MoReB2 [Amm2, No. 38] by r2SCAN meta-GGA -> theoretical density 12.46 g/cc, nearest-neighbor distance averaged over all atoms 2.065 Å, unit-cell parameter a 3.048 Å, unit-cell parameter b 3.099 Å, c lattice constant 8.574 Å, average Mo-site bond length (6 nearest neighbors) 2.295 Å
MgHgS2 [P-4m2], at 1 GPa by DFT-LDA -> volume 23 Å3/atom